elemental silicon-I, cobalt at a substitutional site (CoSi), charge 0, spin 1/2, about C3v symmetry, nucleus: Si with 4 Si at 2.35 to 2.38 Å, 3.81 Å from the atom with the most spin, mean of 6 alike by DD-PBE0 on HSE06 geometries (remark: not fully relaxed; may be spin-contaminated) -> Voronoi spin population of the atom -0.009 electrons